1. HfWAg in P4/nmm: DFT (r2SCAN) volume 17.9 Å³/atom
2. VPd3 in Pm-3m: r2SCAN+rVV10 density of states within about 0.4 eV of the Fermi level 0.965 states/eV per atom, spin polarisation near the Fermi level 59.18 %, largest spin moment on one atom 1.599 μB
3. ordered Sc₁.₅Al₁.₅NO₃ in C2/m, monoclinic, neutral Sc vacancy (6-fold site), simulation box of 28 atoms: MS2 (remark: doubtful: the moment doesn't fit the electron count, so bands are partly filled on this k-mesh) net spin moment of the cell 2.082 μB, largest spin moment on one atom 0.570 μB
4. C₆Mo₂Ti₃W in C2/m, monoclinic, (100) facet, 9.2 Å slab: r2SCAN+SOC calculated band gap 0.00 eV
5. hexagonal MnCoGe in P63/mmc, Si substituting for Ge, 1 in 12: PBEsol+DMFT largest lasting moment of a d shell in the paramagnet 3.112 μB, largest instantaneous moment of a d shell 3.360 μB
6. CaSe₄Y₂ in Imma, orthorhombic: HSEsol+SOC calculated smallest direct gap 1.735 eV, hole mass (harmonic mean over directions) 0.524 m_e
7. GeMg₃Rh₃ in R-3m, rhombohedral, In replacing Mg, 1/12 substitution: hybrid DFT (HSE06) density of states within about 0.4 eV of the Fermi level 0.153 states/eV per atom
8. Ni₃Pt₂Ru in Amm2, orthorhombic: SevenNet-0 (machine-learned potential) energy of formation 0.05 eV/atom
9. AlCa₂Rh₄Si₃ in C222, orthorhombic: optB88-vdW density of states within about 0.4 eV of the Fermi level 0.453 states/eV per atom
10. MnCo4Pd in P2/m: DFT (PBEsol) shortest distance between two atoms 2.382 Å
11. ordered Mg₀.₄Cd₀.₂Zn₀.₄O in C2, monoclinic, neutral Zn vacancy, simulation box of 30 atoms: r2SCAN+D3(BJ)-ATM net spin moment of the cell 2 μB, largest spin moment on one atom 0.385 μB
12. AsGa₃PSb in Pmn2₁, orthorhombic, Sn replacing Ga (next to 1 As, 2 P and 1 Sb), 1/12 substitution: DFT (LDA) (remark: doubtful: it includes the strain energy of another functional's geometry) substitution energy 1.10 eV
13. RhTa₅ in P4/mmm, tetragonal, (110) facet, 9.2 Å slab: DFT (PBEsol) density of states within about 0.2 eV of the Fermi level 1.017 states/eV per atom
14. TaPt5 in C2/m, (110) surface, 14.1 Å film: SevenNet-0 (machine-learned potential) surface energy 1.65 J/m2
15. CLaSc in Pmmn, orthorhombic, (010) facet, 9.2 Å slab: hybrid DFT (HSE06) calculated band gap 0.00 eV
16. ordered Ga₀.₄Al₀.₆As₀.₈Sb₀.₂ in Imm2, orthorhombic, neutral antisite As on the Al sublattice (site 1 of 3), supercell size: 30 atoms, reference: pure elements: PET-MAD-S 1.6 (machine-learned potential) defect formation energy 2.57 eV
17. F₆MnPt in R-3, rhombohedral: DFT (r2SCAN) (remark: not the ground state) energy of formation -2.11 eV/atom
18. Cu₂NbZr₃ in P4/mmm, tetragonal, Ta replacing Nb, 1/4 substitution: optB88-vdW (remark: doubtful: it includes the strain energy of another functional's geometry) substitution energy 0.20 eV
19. ordered NbW₀.₅Mo₀.₅ in Fm-3m, cubic, (110) facet, 4.5 Å slab: SevenNet-0 (machine-learned potential) surface energy 2.52 J/m2
20. FeCo4Pt5 in Pmmm, (110) surface, 4.3 Å film: DFT (PBEsol) (remark: doubtful) spin polarisation near the Fermi level -58.58 %
21. Cd₂Pt₃Si in R-3m, rhombohedral: N12 (remark: doubtful: the average over energy may be far from the value at the Fermi level itself, and can even change the other way) density of states within about 0.4 eV of the Fermi level 0.275 states/eV per atom
22. Bi₃S₄ in R-3m, rhombohedral, freestanding sheet, number of layers: 2: r2SCAN+D3(BJ) cleavage energy 0.29 J/m2
23. ordered YOBr₀.₅I₀.₅ in P4mm, tetragonal: rVV10 energy of formation -3.12 eV/atom
24. ordered In₀.₂₅Ga₀.₇₅P₀.₂₅As₀.₇₅ in R3m, rhombohedral, (11-20) facet, 10.1 Å slab: SOGGA electron affinity 4.15 eV